{"formula": "Pb2Y2ZnW2O12", "sg": "R-3", "case": "-0.5% biaxial strain in the (0001) plane", "xc": "PBE0", "theoretical band-gap energy [eV]": 4.6}
{"formula": "rhombohedral Li4BaSb2", "sg": "R-3m, rhombohedral", "xc": "hybrid DFT (HSE06)", "theoretical band-gap energy [eV]": 1.0}